Computed values

## Ca2BeN2(100) slab (I4/mmm), 7.0 Å thick layer
HSE06 results
E_vac − EF: 2.67 eV

## Sc2ZnGa(110) slab (Fm-3m), 4.7 Å thick layer
HISS results
remark: doubtful
N(E) within ~0.2 eV of EF: 0.777 states/eV per atom

## Al8P5Bi3 (Pm)
r2SCAN results
remark: doubtful: the gap is so narrow that the bands may be inverted
harmonic average of the effective mass of holes over crystal directions: 0.249 m₀

## Fe5B2Si (I4/mcm)
OFR2 results
N(E) within ~0.4 eV of EF: 0.726 states/eV per atom
spin polarization around the Fermi energy: -38.17 %
maximum local spin moment: 2.292 μ_B

## Sc2InAlN4 (P4mm), (110) surface, 11.1 Å film
HSE06 results
electron affinity (EA): 2.55 eV

## ScAg8 (I4/mmm), (100) surface, 8.6 Å film
r2SCAN+SOC results
remark: doubtful
N(E) within ~0.2 eV of EF: 0.503 states/eV per atom

## Y2Zn6Ge3 (P-62m), (10-10) surface, 12.9 Å film
vdW-DF-cx results
N(E) within ~0.2 eV of EF: 0.379 states/eV per atom

## Sc3MoO6 (R-3), Hf atom occupying a Sc lattice site (HfSc), on 1 of 12 sublattice sites
r2SCAN results
substitution energy E_sub: 1.51 eV

## Hf2ZrNbN4(11-20) slab (P-6m2), 7.7 Å thick layer
HISS results
remark: doubtful: it includes the strain energy of another functional's geometry
surface formation energy: 2.51 J m-2

## Pb4SnSe5(100) slab (Immm), 8.6 Å thick layer
AM05 results
remark: doubtful: it includes the strain energy of another functional's geometry
surface formation energy: 0.30 J m-2

## ordered InTe0.5S0.5 (R3m), 2D slab, thickness of 3 layers
r2SCAN+SOC results
remark: doubtful
ionization energy: 5.63 eV

## AgGaOS(001) slab (P21/c), 14.6 Å thick layer
LDA results
electron affinity (EA): 5.03 eV